β-TaNO in P21/c, at 5 GPa by HSE06 (remark: doubtful) => directional harmonic mean hole mass ⟨1/m_h*⟩⁻¹ 1.208 mₑ
Si in C2/m, (010) in-plane biaxial strain of +1.2% by WC => directional harmonic mean hole mass ⟨1/m_h*⟩⁻¹ 0.245 mₑ [experimental value: unstrained Si (Fd-3m): hole mass = 0.49 m_e (300 K)]
Li2MgI4 in Cmmm by rSCAN (remark: doubtful) => directional harmonic mean hole mass ⟨1/m_h*⟩⁻¹ 0.776 mₑ
monoclinic WO3 in P21/c, [010], [001] shear strain component = +1.5% by r2SCAN+SOC => directional harmonic mean hole mass ⟨1/m_h*⟩⁻¹ 1.709 mₑ
GeAs4S7 in P-3m1, lattice fixed to that of GeSb4S7 by GLLB-SC (remark: doubtful) => directional harmonic mean hole mass ⟨1/m_h*⟩⁻¹ 1.080 mₑ
lead cadmium fluoride PbCdF4 in P4/mmm by PBEsol => directional harmonic mean hole mass ⟨1/m_h*⟩⁻¹ 2.219 mₑ
C3H20N4O10 in Fmm2, pressure: 3 GPa by rVV10 (remark: doubtful) => directional harmonic mean hole mass ⟨1/m_h*⟩⁻¹ 5.291 mₑ
SnTeS4 in P2/m by HSE06+D3 (remark: doubtful) => directional harmonic mean hole mass ⟨1/m_h*⟩⁻¹ 0.638 mₑ